- HfCu$_{3}$Te$_{4}$ [P$\bar{4}$3m]: r²SCAN+rVV10 lightness (L*) 61, a* -4, color parameter b* -12, C*$_{ab}$ 12
- AlInCu$_{2}$Pd$_{2}$Ti$_{2}$ [P$\bar{4}$m2]: r2SCAN DOS(E$_{F}$) 0.49 per eV per atom
- ZnCoSb$_{6}$ [C2/m]: r²SCAN+rVV10 ΔE$_{f}$ 0.01 eV per atom
- MgFeAlO4 [Imma]: r²SCAN+U largest local spin moment inside an integration sphere 3.81 μ_B